Computed values

PET-OMat-S (machine-learned potential) run on cerium fluorosulfide (CeSF) [P4/nmm, No. 129], +1.5% biaxial strain in the (001) plane finished: energy difference ΔE with respect to the unstrained lattice = 3.117 meV atom⁻¹, average in-plane normal stress (+ tensile, − compressive) = 1.710 GPa